PrCrO4 in I41/amd | SOGGA | magnetization M: 0.50 μB per atom